Calculated properties

| Formula | Symmetry | Case | Method | Computed band gap [eV] |
|---|---|---|---|---|
| hafnium titanium vanadium selenide HfTiVSe6 | Cm | +3% [010] uniaxial strain, lateral dimensions fixed | BEEF-vdW | 0.00 |
| Mg-Sc-Pt compound Mg2Sc2Pt3 | R-3m | - | SCAN+rVV10 | 0.00 |
| Al1 C2 O1 Ti4 | P-6m2 | - | DFT (PBEsol) | 0.00 |
| Se4 Te2 Ti2 Zr1 | P-3m1 | - | r2SCAN+D3(BJ) | 0.00 |
| C7H5P | Pc | - | HSE06+D3 | 3.80 |
| cadmium lead sulfide CdPb4S5 | I4/mmm | uniaxial strain ∥ [100]: -2% | GW (G₀W₀@HSE06) | 1.20 |
| Y-Pd-Al compound Y3Pd2Al7 | R-3m | - | rMS-RPBEl | 0.00 |
| Na2HgGeS4 | I-42m | - | hybrid DFT (HSE06) | 2.28 |
| molybdenum vanadium nitride Mo2VN | P63/mmc | - | vdW-DF-cx | 0.00 |
| Ir-Pt-Pd-Au compound IrPtPd4Au2 | I4/mmm | - | hybrid DFT (HSE06) | 0.00 |
| C10H4Cl2N2S | P-1 | under 6 GPa pressure | PBEsol+D3(BJ) | 1.10 |
| potassium aluminum selenide KAlSe2 | I-42d | under 6 GPa pressure | mTASK | 4.94 |
| Ga1 In3 S2 Te2 | F222 | under 3 GPa pressure | DFT (r2SCAN) | 0.00 |
| Hg3 S4 Se2 Zn3 | P3m1 | uniaxial strain ∥ [11-20]: -0.75% | hybrid DFT (HSE06) | 0.71 |
| titanium rhodium phosphide TiRhP | Pnma | - | HSEsol | 0.00 |
| As4 Ge1 Hg2 Si1 | Fmm2 | - | hybrid DFT (HSE06) | 0.00 |